DFT results

Fe2 Ru1 Si1 in Pmmm, no. 47 by r²SCAN → Vzz(Ru) -3.19 ×10²¹ V/m², η of the EFG at Ru 0.04, size of the Ru NMR quadrupolar coupling CQ 35.4 MHz, highest ν_NQR(Ru) 10.6 MHz, Vzz(Si) -2.69 ×10²¹ V/m², η of the EFG at Si 0.31